clean hexagonal La₂O₃(0001) surface after substitution of 7.5 O nm⁻² by 2 Cl each, surface area of 1.20 nm² per cell by r²SCAN+rVV10 (remark: a rebuilt layer, which a real surface needn't reach; from a provisional projection) → mean Cl–La pair ICOHP for added Cl located more than 0.6 Å below the topmost of its 4 bonded La -1.79 eV, average ICOBI-derived bond order between added Cl and its bonded La neighbors (4 in all, at least one more than 0.6 Å above it) 0.26
added Ni atom in a-La₂O₃, charge +3 e, most stable site in each amorphous cell, cell-averaged by r2SCAN (remark: this method missed its lab check; a learned potential made the glass) → shortest interatomic distance from Ni 1.79 Å
tetragonal (P42/nmc) Hf0.5Zr0.5O2 with Al on 6.25% of the cation sites and compensating vacancies on 1.56% of the O sites, clamped to the polar phase's (001) plane at +1% biaxial strain, in its own lowest orientation, one quasi-random Hf15Zr15Al2O63 cell by HSE06 on r²SCAN+rVV10 geometries (remark: not checked against measurements; the tetragonal cell is distorted, and is tetragonal only on average) → highest occupied electronic level measured from that of the polar Pca2_1 film, with energies lined up at the anions -0.05 eV, anion-aligned conduction band edge, with the polar Pca21 film's conduction band edge as zero 0.48 eV
aluminum (Fm3̄m), Ru randomly substituted for Al, mean over directions with stationary atoms, 2.9 defects for every 100 sites of the host lattice by PBEsol + Kubo-Greenwood → residual resistivity ρ0 14.4 uOhm cm, ρ_res/c (c = defect concentration) 5.0 μΩ cm per % of sites
CH₃* on NiSi₂(111) (Si-terminated) with 9.5 Cl per nm² pre-adsorbed, in-plane cell area 1.15 nm² by RPBE//rev-vdW-DF2 (remark: the same calculation in rev-vdW-DF2 missed its lab check on clean surfaces; the surface itself rearranges; the layer rearranges into a higher form than its reference, and a lower one may exist) → E_ads (negative if bound) -0.81 eV, change in E_ads with respect to the pristine surface (positive = less strongly bound) 1.47 eV
glassy ZrSiO₄, one Ne atom, lowest-energy interstitial site of one cell, centre 2.82 Å from the nearest pristine host atom, shortest contact with the host Ne···O 2.83 Å by PBE0-D3(BJ) on r²SCAN+rVV10 geometries (remark: not checked against measurements; a learned potential made the glass) → solution energy (relative to the free gas, negative if bound) -0.06 eV
O-deficient, Ba-doped monoclinic Hf₀.₅Zr₀.₅O₂ (P21/c), 3.12% of cation sites holding Ba and 1.56% of O sites empty for charge neutrality, lattice-matched to the polar phase's (001) plane under 0% biaxial strain, own minimum-energy orientation, cation disorder from a single Zr₁₆Hf₁₅BaO₆₃ SQS by PBEsol (remark: not checked against measurements) → ΔE vs. polar Pca21 film -34.3 meV per formula unit
gallium phosphide, Ir at the Ga position, most stable geometry for each charge state by r2SCAN (remark: the spin is unsure; not checked against measurements) → trap level Et − Ev (0/−1) 0.88 eV, rate of change with pressure of ET − EV for the (0/-1) level 10 meV/GPa, d(EC − ET)/dp, 0/-1 level -29 meV/GPa
molybdenite (molybdenum disulfide) (P6₃/mmc), C at the S position adjacent to W at the Mo position, 2H polytype, at the measured lattice, charge 0, Cs symmetry, local vibrational mode: the 3rd highest of 3 by RPBE → harmonic wavenumber ν̃ 599 cm-1
the gas-phase protolysis WBr5 + H2O2 → W(OOH)Br4 + HBr by r²SCAN-D4//ωB97X-D3(BJ) (remark: the same calculation in ωB97M-V missed its lab check on transition metals' reaction enthalpies; strong spin-orbit coupling is left out) → ΔHr(T = 298 K) -32.5 kJ mol⁻¹
Si0.5Ge0.5(100), with OH on each dimer's Si and H on its Ge, on alternate sides of the row, reaction O-H* + ZnEt2 → O-ZnEt* + C2H6 (first ligand exchange), 1.22 nm² cell by ωB97M-V//r²SCAN+rVV10 with a CCSD(T) cluster correction (remark: r2SCAN+rVV10 missed its lab check on barriers; one random arrangement of the alloy) → forward reaction barrier from the adsorbed state 0.94 eV, ETS − E(separated reactants) 0.11 eV, Eb,rev referenced to the adsorbed products 1.82 eV, overall energy barrier including desorption (largest rise from any state to a later one) 0.94 eV
bare (0001)-oriented cobalt surface, C atom (bonded to O and Ru, and to 2 Co of the surface) of intact adsorbed tricarbonyl(1,3-cyclohexadiene)ruthenium, surface coverage 1.19 nm⁻² by r²SCAN ΔSCF on r²SCAN+rVV10 geometries (remark: not checked against measurements) → core-level C 1s binding-energy shift (relative to C bonded to O and Ru in gaseous Ru(chd)(CO)3, after adding the adsorbate-free surface's work function) -2.61 eV, initial-state part of the C 1s shift (relative to C bonded to O and Ru in gaseous Ru(chd)(CO)3, after adding the adsorbate-free surface's work function) 0.66 eV, final-state (screening) part of the C 1s shift (relative to C bonded to O and Ru in gaseous Ru(chd)(CO)3, after adding the adsorbate-free surface's work function) -3.27 eV
amorphous SiO2 with 4.1 OH per nm², band of the rock of CH3 bonded to C (mixed with the rock of CH2 bonded to C and O; the 3rd highest in wavenumber of 3 such; one mode per cell) at the reacting site after the step O-H* + SiMe3(OEt) → O-SiMe2(OEt)* + CH4, 1.5 nm² cell by r²SCAN+rVV10 (remark: such values missed their lab check in r2SCAN+rVV10; one small patch, and a learned potential made the glass; the product may have lower forms) → band position (harmonic approximation) 805 cm-1, harmonic frequency of the deuterated isotopologue (D replacing H) 587 cm-1
formation of NiOCl₂ and N₂ from NiCl₂ and N₂O by gas-phase O-atom transfer by transition-state theory with Eckart tunneling on ωB97M-V//ωB97X-D3(BJ) (remark: this method missed its lab check on rates; needs a change of spin, so may be far slower; a path in another spin may be far faster; a far lower saddle may exist) → log10 of the reaction probability per collision (100 °C, quintet path, high-pressure limit) -38.5, log10 of the reaction probability per collision (200 °C, quintet path, high-pressure limit) -30.6, log10 of the reaction probability per collision (300 °C, quintet path, high-pressure limit) -25.5, log10 of the reaction probability per collision (400 °C, quintet path, high-pressure limit) -21.9
indium gallium zinc oxide (R3m), vanadium at the In position, ordered approximant, q = +1 defect with 1 unpaired e⁻, 1E20 defects/cc, free-carrier scattering not included by r²SCAN + T-matrix and Boltzmann transport (remark: this method missed its lab check on dopants that give free carriers; leaves out scattering by the defect's spin or reorientation; the change in the bonds probably reaches beyond the atoms calculated; the real, disordered material conducts heat much less well) → average inverse relaxation time for phonon-defect scattering at 0.5 THz (mass term only) 0.0049 ns⁻¹, average inverse relaxation time for phonon-defect scattering at 1 THz (mass term only) 0.074 ns⁻¹, average inverse relaxation time for phonon-defect scattering at 1.5 THz (mass term only) 0.38 ns⁻¹, average inverse relaxation time for phonon-defect scattering at 2 THz (mass term only) 0.84 ns⁻¹, average inverse relaxation time for phonon-defect scattering at 3 THz (mass term only) 12 ns⁻¹, average inverse relaxation time for phonon-defect scattering at 4 THz (mass term only) 15 ns⁻¹
gaseous Bi(vinyl)3, name: trivinylbismuth by G0W0@ωB97X-D3(BJ)//ωB97X-D3(BJ) → IE of occupied level 1, numbered from the top with degenerate levels merged 8.8 eV
single tantalum atom on the (100) face of iridium by transition-state theory on r²SCAN+rVV10 (remark: this method missed its lab check on barriers; the prefactor is assumed, and may be tenfold off) → site-exchange rate per path with a top-layer atom, 25 °C 4e-10 s⁻¹, site-exchange rate per path with a top-layer atom, 100 °C 9.5e-06 s⁻¹, site-exchange rate per path with a top-layer atom, 250 °C 0.90 s⁻¹, site-exchange rate per path with a top-layer atom, 400 °C 520 s⁻¹
gallium nitride, Li at the Ga position adjacent to Mn at the Ga position, charge 0, Cs symmetry, local vibrational mode: the 7th highest of 7, in a phonon gap by r2SCAN (remark: its lab check passed, but had no case like this) → harmonic wavenumber ν̃ 382 cm-1, harmonic frequency with ⁶Li replacing ⁷Li at the defect's Li site 408 cm-1
polar orthorhombic (Pca21) Hf0.5Zr0.5O2 with La on 6.25% of the cation sites, compensating vacancies on 1.56% of the O sites and uncompensated vacancies on 3.12% of the O sites, stress-free, one quasi-random Hf15Zr15La2O61 cell, uniform polarization reversal with oxygen crossing the cation planes, through Pbcm by HSE06 on r²SCAN+rVV10 geometries (remark: not checked against measurements) → polarization reversal barrier 149.0 meV per formula unit
Ge(100)-(2×1), with one SH and one H on each dimer, and every SH on the same side of the row, Cl atom (in Cl3Ti; bonded to Ti; accepting an H bond from S; one of 3 alike) of the adsorbed product of the step S-H* + TiCl4 → S-TiCl3* + HCl, coverage 0.78 per nm² by r²SCAN ΔSCF on r²SCAN+rVV10 geometries (remark: not checked against measurements; the product may have lower forms) → initial-state component of the Cl 2p3/2 binding energy shift with respect to Cl bound to Ti in gaseous TiCl₄ -0.20 eV
gas-phase formation of Hf(CH₃O)₃(CH₃S) and CH₃OH from Hf(CH₃O)₄ and CH₃SH by protonolysis by ωB97X-D3(BJ) → Hf–O bond distance (reacting bond, first reactant) 1.93 Å, Mayer's bond order for the reacting hafnium-oxygen bond in the first-listed reactant 0.98, Hirshfeld stockholder charge of the first reactant's hafnium atom 0.88 e, H–S interatomic distance for the bond undergoing reaction in the second reactant 1.34 Å, BO_Mayer(H–S) of the reacting bond in reactant 2 0.98
aqueous cleavage of the B-O bond of BF2-OSi(OH)3 (a cluster model of borosilicate glass) by HO2⁻ (keeping its O-O bond), 3 additional explicit water molecules, 1 M etchant, associative mechanism by ωB97M-V/SMD//B3LYP-D4 (remark: this method missed its lab check; in ωB97M-V/SMD it lies below a neighboring minimum, so is no barrier from that side) → ΔG of TS2 vs. separated reactants (H transfer, 25 °C) -47.2 kJ mol⁻¹
hafnium silicate (I4₁/amd), La at the Hf position adjacent to a Si antisite on the Hf site, charge -1, atom: O with 2 Si at 1.66 to 1.77 Å and 1 La at 2.50 Å, 1.8 Å from the defect by HSE06 ΔSCF on r²SCAN geometries (remark: such values missed their lab check) → O 1s binding energy shift with respect to the pristine bulk 0.36 eV
initially clean GaAs(110) with 8.9 adsorbed HBr molecules per nm², surface area of 1.35 nm² per cell by RPBE//r²SCAN+rVV10 (remark: a rebuilt layer, which a real surface needn't reach; r2SCAN+rVV10 missed its lab check on level shifts) → vacuum-level shift ΔE_vac from the unmodified surface, with the slab-interior potential as reference 0.32 eV